When Sc8Li3Mg in Cm is calculated with LDA (remark: doubtful: it includes the strain energy of another functional's geometry), the alloy formation enthalpy from the Cmcm parent compounds Sc2Mg and Sc2Li is 3.786 meV/atom.